Simulation summary

formula, functional, remark, net spin moment [μ_B/atom]
wolframite nickel tungstate, revPBE+D3, D3 may have made this false; in its own antiferromagnetic order, 0.0